At the PBEsol level, GaHf2C (space group P63/mmc) shows a mean density of states in a window of roughly ±0.2 eV centred on E_F of 0.293 states/eV per atom, a G_VRH of 107.7 GPa, a polycrystalline Young's modulus (Hill) of 260.6 GPa, an elastic stiffness c11 of 309.6 GPa, an elastic stiffness c12 of 78.51 GPa and an elastic stiffness c13 of 77.36 GPa.